Simulation summary

α-Al2O3 (space group R-3c), Cl on O's site next to a vacancy of Al, charge -2, atom: Al with 5 O at 1.77 to 2.08 Å and 1 Cl at 2.25 Å, 2.2 Å from the defect by DFT-r2SCAN => ground-state partial charge on aluminum from Bader analysis 2.50 e, change in Al Bader charge relative to the perfect crystal -0.01 e
titanium diboride (space group #191), Al hopping between interstitial positions by DFT-r2SCAN => Bader atomic charge of aluminum in the transition-state configuration 1.89 e, magnetic moment of Al at the transition state 0.0 μ_B, relaxation volume at the saddle point 18.2 Å3, closest Al-B contact in the saddle-point configuration 1.95 angstrom, closest Al-Ti contact in the saddle-point configuration 2.10 angstrom
(2×2)-O_fcc/Ir(111) at θ_O = 0.25, Al atom (in C4H10AlO; bonded to O and C, and to O and Ir of the surface) of reacted AlMe2(OiPr) (split into C4H10AlO (on Ir and O) and CH3 (on O)), 0.98 nm⁻² coverage by r2SCAN on r2SCAN+rVV10 geometries (remark: other products may be lower) => Bader effective charge of aluminum in the ground state 2.32 e, Bader charge of Al with the core hole (hole charge included) 2.19 e, Bader electrons gained by the adsorbate upon core-hole creation (overestimates the charge transfer) 0.96
clean RuAl(110) slab, surface Al atom (bonded to 6 Ru and 2 Al, and to N and Si of the adsorbate; 0.2 Å above the adsorbate-free surface's top heavy atom) beside reacted SiH3(NMe2) (split into C2H7NSi (on Al and Ru) and 2 × H (on Ru)), 1.00 nm⁻² coverage by r2SCAN on r2SCAN+rVV10 geometries (remark: other products may be lower) => Bader effective charge of aluminum in the ground state 1.92 e, Bader charge of Al with the core hole (hole charge included) 0.64 e
divanadium nitride (space group #162), vacancy-mediated Al diffusion, on the V sublattice, in a pair with one V vacancy by DFT-r2SCAN => Bader atomic charge of aluminum in the transition-state configuration 1.71 e, magnetic moment of Al at the transition state 0.0 μ_B, relaxation volume at the saddle point 0.5 Å3, closest Al-N contact in the saddle-point configuration 1.99 angstrom
w-aluminum nitride, P_Al, charge +2, atom: Al with 4 N at 1.86 to 2.01 Å, 3.1 Å from the defect by DFT-r2SCAN => ground-state partial charge on aluminum from Bader analysis 2.40 e, change in Al Bader charge relative to the perfect crystal 0.00 e
interstitial Al atom in borosilicate glass with a B:Si ratio of 4:15, defect charge +3, energetically preferred site of each cell, arithmetic mean over cells by DFT-r2SCAN (remark: the glass is a bond-switching model) => Bader effective charge of Al, positive for electron loss 2.60 e, net spin moment 0 μ_B
boron phosphide (space group #216), aluminum on a boron site at a coherent twin boundary (CTB) on (111), rotation twin, q = 0 by r2SCAN (VASP) => net atomic charge of Al from Bader analysis, site nearest the fault plane 2.2 e, d_min(Al–P) at the site closest to the fault plane 2.208 angstrom, off-center displacement of Al at the site closest to the fault plane 0.01 angstrom, Bader charge of Al far from the fault 2.2 e, smallest aluminum–phosphorus separation well away from the fault 2.206 angstrom, distance of the Al atom from its ideal site in the bulk-like region far from the fault 0.00 angstrom
bare a-InGaZnO4 surface, Al atom (in C2H6Al; bonded to 2 C, and to 2 O of the surface) of reacted AlMe3 (split into C2H6Al (on O and Zn) and CH3 (on In)), 0.86 nm⁻² coverage by r2SCAN on r2SCAN+rVV10 geometries (remark: one small patch, and a learned potential made the glass; other products may be lower) => Bader effective charge of aluminum in the ground state 2.38 e, Bader charge of Al with the core hole (hole charge included) 2.58 e, Bader electrons gained by the adsorbate upon core-hole creation (overestimates the charge transfer) 0.29
clean NiAl(110) slab, surface Al atom (bonded to 6 Ni and 2 Al, and to O of the adsorbate; 0.2 Å above the adsorbate-free surface's top heavy atom) beside intact adsorbed hexafluoroacetylacetone (enol), 1.08 nm⁻² coverage by r2SCAN on r2SCAN+rVV10 geometries => Bader effective charge of aluminum in the ground state 1.83 e, Bader charge of Al with the core hole (hole charge included) 0.54 e
unpassivated silicon (100) in the p(2×2) tilted-dimer structure, Al atom (bonded to H and 2 C, and to 3 Si of the surface) of intact adsorbed AlHMe2, 0.85 nm⁻² coverage by r2SCAN on r2SCAN+rVV10 geometries (remark: at best metastable, as a reacted form is lower; less sure, as electrons probably drifted into a level that the hole pulls down) => Bader charge of Al with the core hole (hole charge included) 1.35 e, Bader electrons gained by the adsorbate upon core-hole creation (overestimates the charge transfer) 1.30
an extra Al atom in amorphous ZrSiO4, charge +1, mean over cells by DFT-r2SCAN (remark: a learned potential made the glass; charge or spin leaves the guest in some cells) => Bader charge on the aluminum (Al) atom before migration 2.59 e, total magnetic moment in the initial state of migration 0 μ_B, first-neighbor distance of Al at the starting point of the migration path 1.73 angstrom, elastic strain energy of the glass network at the start of migration 8.69 eV
single Al atom on freestanding monolayer 1H-WSe2 with an O_Se substitutional defect in the upper face, adsorption minimum, atom coming from beneath the sheet by r2SCAN+rVV10 => Bader effective charge of Al, positive for electron loss 0.89 e, d_min(Al–Se) 2.68 angstrom
HZO (space group #7), Al_Zr–H_i center, polar orthorhombic phase, Hf and Zr in alternate (001) planes, charge -2, atom: Al with 6 O at 1.91 to 2.07 Å, part of the defect by DFT-r2SCAN => ground-state partial charge on aluminum from Bader analysis 2.52 e
single aluminum adatom on suspended monolayer GaSe without defects, in its adsorbed configuration by r2SCAN+rVV10 => Bader effective charge of Al, positive for electron loss 0.64 e, m_Hirshfeld(Al) 0.27 μ_B, net spin moment 1 μ_B, d_min(Al–Se) 2.81 angstrom
titanium mononitride (space group #225), Al hopping between interstitial positions by DFT-r2SCAN => Bader charge on Al in the most stable configuration 2.43 e, magnetic moment of the aluminum atom in the minimum-energy configuration 0.0 μ_B, ground-state relaxation volume 18.6 Å3, shortest Al-N distance in the lowest-energy state 1.80 angstrom, shortest Al-Ti distance in the lowest-energy state 2.27 angstrom
GaP (space group F-43m), Al on Ga's site at the antiphase boundary on (110), after sliding sideways from the ideal structure, charge 0 by r2SCAN (VASP) => net atomic charge of Al from Bader analysis, site nearest the fault plane 2.0 e, d_min(Al–P) at the site closest to the fault plane 2.349 angstrom, off-center displacement of Al at the site closest to the fault plane 0.07 angstrom, Bader charge of Al far from the fault 2.1 e, smallest aluminum–phosphorus separation well away from the fault 2.356 angstrom, distance of the Al atom from its ideal site in the bulk-like region far from the fault 0.00 angstrom
an extra Al atom in amorphous La2Si2O7, charge +1, mean over cells by DFT-r2SCAN (remark: a learned potential made the glass; a saddle is unconfirmed) => Bader charge of Al at the transition state of migration 1.86 e, total spin moment at the transition state (TS) of the hop 0 μ_B, minimum Al–neighbour separation at the saddle point of the migration path 1.85 angstrom, elastic strain energy of the glass network at the migration transition state 7.37 eV
silicon carbide (space group #186), substitutional Al on the Si site at the (4,2) single Shockley stacking fault on the (0001) plane, 6H polytype, Zhdanov notation read towards the Si face, charge state -1 by DFT-r2SCAN => net atomic charge of Al from Bader analysis, site nearest the fault plane 2.40 e, nearest-neighbor distance of Al on the site nearest the fault plane 1.972 angstrom, Bader charge of Al far from the fault 2.40 e, shortest interatomic distance to Al at a site far from the fault 1.974 angstrom
wurtzite ZnO (space group P63mc), Al on Zn's site next to Sn on Zn's site, charge +1, atom: Al with 4 O at 1.76 to 1.80 Å, part of the defect by DFT-r2SCAN => ground-state partial charge on aluminum from Bader analysis 2.47 e
Al atom inserted into amorphous CaMgSi2O6, defect charge +2, energetically preferred site of each cell, arithmetic mean over cells by DFT-r2SCAN (remark: a learned potential made the glass; charge or spin leaves the guest in some cells) => Bader effective charge of Al, positive for electron loss 2.30 e, net spin moment 1 μ_B
one Al atom on free-standing monolayer 1H-MoS2 with two neighbouring S vacancies in the upper face, where it lands from above by r2SCAN+rVV10 => Bader effective charge of Al, positive for electron loss 0.96 e, m_Hirshfeld(Al) 0.45 μ_B, net spin moment 1 μ_B, d_min(Al–S) 2.30 angstrom, d_min(Al–Mo) 2.52 angstrom
single Al atom on free-standing ML 1H-WS2 with one empty S column, in its adsorbed configuration by r2SCAN+rVV10 => Bader effective charge of Al, positive for electron loss 0.97 e, m_Hirshfeld(Al) 0.93 μ_B, net spin moment 3 μ_B, d_min(Al–W) 2.71 angstrom
single Al atom on free-standing ML 1H-NbS2 with one empty S column, in its adsorbed configuration by rev-vdW-DF2 => Bader effective charge of Al, positive for electron loss 1.06 e, m_Hirshfeld(Al) 0.00 μ_B, net spin moment 0 μ_B, d_min(Al–S) 2.30 angstrom, d_min(Al–Nb) 2.69 angstrom
Ru(0001)-(2×2) with 0.25 ML of O in hcp sites, Al atom (in C3H9AlN; bonded to N, and to O and 2 Ru of the surface) of reacted AlH3(NMe3) (split into C3H11AlN (on O and Ru) and H (on Ru)), 0.99 nm⁻² coverage by r2SCAN on r2SCAN+rVV10 geometries (remark: other products may be lower) => Bader effective charge of aluminum in the ground state 2.31 e, Bader charge of Al with the core hole (hole charge included) 1.97 e, Bader electrons gained by the adsorbate upon core-hole creation (overestimates the charge transfer) 1.26
clean Al(111) surface, surface Al atom (bonded to 9 Al, and to O of the adsorbate; 0.3 Å above the adsorbate-free surface's top heavy atom) beside intact adsorbed MeOH, 0.91 nm⁻² coverage by r2SCAN on r2SCAN+rVV10 geometries => Bader effective charge of aluminum in the ground state 0.52 e, Bader charge of Al with the core hole (hole charge included) -0.74 e
clean Co(0001) surface, Al atom (in C4H10Al; bonded to 2 C, and to 3 Co of the surface) of reacted AlEt3 (split into C4H10Al (on Co) and C2H5 (on Co)), 1.19 nm⁻² coverage by r2SCAN on r2SCAN+rVV10 geometries (remark: other products may be lower) => Bader effective charge of aluminum in the ground state 2.00 e, Bader charge of Al with the core hole (hole charge included) 1.16 e, Bader electrons gained by the adsorbate upon core-hole creation (overestimates the charge transfer) 1.57
beta-silicon nitride (space group #176), Al_Si–O_i center, charge -1, atom: Al with 4 N at 1.84 to 1.95 Å and 1 O at 1.88 Å, part of the defect by DFT-r2SCAN => ground-state partial charge on aluminum from Bader analysis 2.45 e
monoclinic HfO2(010) between W(110) electrodes with 5.6 more O per nm², added Al atom (bonded to 1 O at 1.87 Å and 10 W at 2.69 to 3.19 Å; in the electrode's outer plane) at Al on W's site (in the electrode's outer plane) in a stack by DFT-r2SCAN (remark: one small model of the interface) => Bader atomic charge QB(Al) in the electronic ground state 1.59 e
iridium dioxide (space group #136), vacancy-mediated Al diffusion, substitutional on the Ir site, paired with V_Ir by DFT-r2SCAN => Bader charge on Al in the most stable configuration 2.60 e, magnetic moment of the aluminum atom in the minimum-energy configuration 0.0 μ_B, ground-state relaxation volume -8.5 Å3, shortest Al-O distance in the lowest-energy state 1.92 angstrom
gallium(III) nitride (space group #186), aluminum at a substitutional gallium site at the extrinsic stacking fault on the (0001) plane, charge state 0 by DFT-r2SCAN => net atomic charge of Al from Bader analysis, site nearest the fault plane 2.49 e, nearest-neighbor distance of Al on the site nearest the fault plane 1.897 angstrom, Bader charge of Al far from the fault 2.50 e, shortest interatomic distance to Al at a site far from the fault 1.896 angstrom, defect relaxation volume away from the fault, in the bulk-like region -2.0 Å3
rhombohedral LAO (space group #167), Si_Al, charge +1, atom: Al with 6 O at 1.89 to 2.00 Å, 3.8 Å from the defect by DFT-r2SCAN => ground-state partial charge on aluminum from Bader analysis 2.52 e, change in Al Bader charge relative to the perfect crystal 0.00 e